DFT results

r2SCAN+rVV10 gives KEuZnS$_{3}$ (Cmcm, #63) a volume per atom of 25 Å^3/atom. r2SCAN+rVV10 predicts that ordered NbTe$_{1.5}$S$_{0.5}$ (P3m1, #156) has a volume per atom of 26 Å^3/atom. r2SCAN+rVV10 predicts that PbYSbI2 (P3m1) has a volume per atom of 37 Å^3/atom. r2SCAN+rVV10 gives C24H30N6O6S4 (P-1) a volume per atom of 10 Å^3/atom.